DFT results

formula & case & theory & remark & highest occupied level of the slab (before the step, relative to vacuum) [eV] & lowest unoccupied level of the slab (before the step, relative to vacuum) [eV] & highest occupied level of the slab (after the step, with any gaseous product gone, relative to vacuum) [eV] & lowest unoccupied level of the slab (after the step, with any gaseous product gone, relative to vacuum) [eV] \\
\hline
α-cristobalite SiO2(101) with 4.9 single silanols per nm² & reaction O-In(NMe2)2* + NH3 → O-In(NH2)(NMe2)* + HNMe2 (co-reactant's ligand exchange; following O-H* + In(NMe2)3 → O-In(NMe2)2* + HNMe2; the grafted In is bonded to one O and one OH of the surface), 1.63 nm² cell & r²SCAN+rVV10 & the starting surface has a lower form & -5.60 & -1.86 & -5.17 & -2.18 \\